* SnTe4Zr, atomically thin sheet, ε_biax = +2% in plane: PBE DOS within ~0.2 eV of EF 0.374 states/eV per atom, energy relative to the unstrained structure 5.540 meV per atom, mean in-plane 2D stress (positive = tensile) 0.959 N/m
* AgAl (Cmmm): r²SCAN DOS within ~0.2 eV of EF 0.250 states/eV per atom, mean magnitude of the group velocity on the Fermi surface 10.94 10⁵ m/s